First-principles data

Compound  Space group  Theory  Remark  Mixing energy relative to SrHfO<sub>3</sub> and SrZrO<sub>3</sub> in the I4/mcm structure [meV atom⁻¹]
ordered SrHf<sub>0.5</sub>Zr<sub>0.5</sub>O<sub>3</sub>  I4/m  PBE  doubtful: it includes the strain energy of another functional's geometry  0.227